Computed values

An isolated sheet of GeBiSbTe₄ (space group R3m) (2 layers) was studied in DFT (LDA), where its cleavage energy E$_{cl}$ equals 0.4 J/m^2.
A sheet of VS$_2$ (space group #164) (2 layers) was studied in PBE+D3(BJ), where its cleavage energy E$_{cl}$ equals 0.6 J/m^2.